DFT results

Task: estimate the Eliashberg theory (on r2SCAN's linear response, with PBEsol's spin-orbit correction) result for Pt8Mg (I4/mmm).
Answer: λ × mean-squared phonon energy from r2SCAN (SOC correction included, if any) 82 meV² and r2SCAN logarithmically averaged phonon energy ħω_log, with the spin-orbit coupling correction if any 12.5 meV

Task: estimate the PBEsol result for La4ON2 (R-3m).
Answer: formation enthalpy -1.7 eV per atom

Q: What does Meep, on r2SCAN with the gap of HSE06 give for CaC2-III (C2/m)?
A: The wire-grid polarizer extinction ratio at 248 nm is 6.9 dB and the TM transmittance of the wire-grid polarizer at 248 nm is 78 %.

Task: estimate the r2SCAN result for Sc4ON3 (Cmmm).
Answer: formation enthalpy -2.5 eV per atom

Task: estimate the r2SCAN result for Cu2SrO3 (Cmmm).
Answer: mass density 5.51 g/cm^3, energy above the convex hull of competing phases 8 meV/atom and energy of cohesion 4.56 eV per atom

Task: estimate the r2SCAN result for PtNi15Ge4 (P4/mmm).
Answer: bulk modulus B0 211 GPa

Task: estimate the HSE06+D3 result for Al2InN3 (Cmc21).
Answer: magnetization M 0.0 Bohr magnetons per atom

Q: What does r2SCAN give for Nb2MgN3 (P63/mcm)?
A: The modulus of rigidity (G) is 204 GPa and the Young's modulus is 492 GPa.

Q: What does r2SCAN give for Rh6NbZr (Fm-3m) (spin-orbit: if heavy)?
A: The ρ(300 K) for 8 nm × 8 nm wire (r2SCAN, SOC-corrected where applicable) is 18.1 μΩ·cm.

Task: estimate the Boltzmann equation in PET-OMat, on a structure that the potential relaxed and DFT didn't result for Ac5Pd2O12 (C2/m) (temperature: 300).
Answer: mean ratio of phonon linewidth to phonon frequency at room temperature from the Boltzmann equation with MLIP force constants 1.34 %, wave-like tunneling fraction of κL at room temperature from the Boltzmann transport equation with a machine learning potential 4.35 %, 4-phonon scattering normalised by total scattering for heat-transporting modes at room temperature (phonon Boltzmann equation, MLFF) 4.2 % and cutoff MFP giving half of the total lattice thermal conductivity at room temperature by the BTE with a machine-learned force field 52.6 nm

Task: estimate the r2SCAN result for AlOs3Gd2 (P63/mmc).
Answer: V/N 18 A^3/atom

Q: What does r2SCAN+rVV10 give for CaTeO3 (P21)?
A: The mass density is 4.33 g/cm^3, the energy above the convex hull of competing phases is 21 meV/atom and the energy of cohesion is 4.82 eV per atom.